* Bi₄Sb₂Te₉, two-dimensional (2D) nanosheet: DFT-PBEsol formation energy -0.15 eV/atom
* MnFeCl4 in C2/m: rev-vdW-DF2 formation energy -0.98 eV/atom
* ordered WS₁.₂₅Te₀.₇₅ in P3m1: r2SCAN+rVV10 (remark: doubtful: it includes the strain energy of another functional's geometry) formation energy -0.56 eV/atom
* Sc₃HfN₄ in Pm-3m: DFT-PBE formation energy -1.91 eV/atom
* ordered Sr₀.₅Ca₀.₅ in P4/mmm: PET-OMat-S (machine-learned potential) formation energy 0.02 eV/atom
* Hf₄CN₃ in Cmmm: DFT-r2SCAN formation energy -1.75 eV/atom
* RuTaZr₂O₈ in Imm2: SevenNet-0 (machine-learned potential) formation energy -2.64 eV/atom
* ordered Si₀.₅Sn₀.₂₅Ge₀.₂₅ in Cm: SevenNet-l3i5 (machine-learned potential) formation energy 0.15 eV/atom
* Co₂PBr in P-6m2: MACE-MPA-0 (machine-learned potential) formation energy -0.20 eV/atom
* ordered Al₁.₅Ga₀.₅NP in P3m1: PET-OMAD-S (machine-learned potential) formation energy -0.56 eV/atom
* Ti7C3N4 in R3m: DFT-PBEsol formation energy -1.52 eV/atom
* AgAsO₃ in R-3c: DFT-r2SCAN formation energy -0.74 eV/atom
* TiMgN₂ in Pnma: MACE-MPA-0+D3(BJ) (machine-learned potential) formation energy -1.46 eV/atom
* scandium aluminate in R3c: MACE-MPA-0 (machine-learned potential) formation energy -3.39 eV/atom
* NbTa₂TiC₄ in Cmmm: DFT-PBEsol (remark: doubtful: it includes the strain energy of another functional's geometry) formation energy -0.76 eV/atom
* Sb8Se5S7 in Pm: PBE+D3(BJ) formation energy -0.33 eV/atom
* ordered Ga₀.₃₇₅Al₀.₆₂₅Sb₀.₈₇₅As₀.₁₂₅ in P1: DFT-PBE formation energy -0.18 eV/atom
* ordered NbAs₀.₅P₀.₅ in Pc: DFT-PBEsol formation energy -0.92 eV/atom
* LaYTa2O8 in P2: MACE-MPA-0 (machine-learned potential) formation energy -3.42 eV/atom
* ordered Hf₀.₅Zr₀.₅SiO₄ in I-4: DFT (LDA) (remark: doubtful: it includes the strain energy of another functional's geometry) formation energy -3.47 eV/atom
* ordered Sr₁.₅Ca₀.₅ScRuO₆ in R3: DFT-PBE formation energy -2.49 eV/atom
* ordered Ba₀.₅Sr₀.₅Hf₀.₅Ti₀.₅O₃ in Cm: PW91 (remark: doubtful: it includes the strain energy of another functional's geometry) formation energy -3.35 eV/atom
* TiHf₂C₃ in Cmmm: PET-OMat-S (machine-learned potential) formation energy -0.91 eV/atom
* SnZrSe₄ in C2/m: PET-OMAD-S (machine-learned potential) (remark: doubtful: it includes the strain energy of another functional's geometry) formation energy -0.79 eV/atom